Calculated properties

## Li<sub>2</sub>MgSiS<sub>4</sub> in I-4, (001) in-plane biaxial strain of +1%
PET-MAD-S 1.6 (machine-learned potential) results
E<sub>strain</sub>: 0.494 meV/atom
avg. in-plane stress (+ = tension): 0.384 GPa

## ordered NaSe<sub>0.5</sub>S<sub>0.5</sub> in P6<sub>3</sub>mc, (10-10) in-plane biaxial strain of -0.8%
GGA-PBEsol results
E<sub>strain</sub>: 0.588 meV/atom
avg. in-plane stress (+ = tension): -0.374 GPa

## ordered MnCo<sub>2</sub>Si<sub>0.5</sub>Ge<sub>0.5</sub> in P4/mmm, (001) in-plane biaxial strain of -1%
MACE-MPA-0 (machine-learned potential) results
E<sub>strain</sub>: 1.406 meV/atom
avg. in-plane stress (+ = tension): -1.961 GPa

## Be2BO3H in R-3c, +3% biaxial strain in the (0001) plane
PET-OMat-S+D3(BJ) (machine-learned potential) results
E<sub>strain</sub>: 21.37 meV/atom
avg. in-plane stress (+ = tension): 11.46 GPa